## IrMn3 (space group P63/mmc)
r²SCAN results
remark: without LO-TO splitting
highest Γ-point phonon frequency: 271 cm⁻¹

## tricalcium divanadate (Ca3V2O8) (space group R-3m)
r²SCAN results
remark: has imaginary modes; without LO-TO splitting
highest Γ-point phonon frequency: 931 cm⁻¹